Computed values

[r2SCAN+rVV10] OH-terminated m-HfO2(001) (7.6 bridging OH nm⁻²), surface O atom (bonded to 2 Hf, and to Al of the adsorbate; 0.4 Å below the adsorbate-free surface's top heavy atom) beside reacted AlCl3 (split into AlCl2 (on Hf and O) and Cl (on Hf)), θ = 0.95 nm⁻² (remark: other products may be lower): minimum O–Hf bond length = 2.07 Å, longest O–Hf bond = 2.09 Å, bond length between surface O and adsorbate Al = 1.78 Å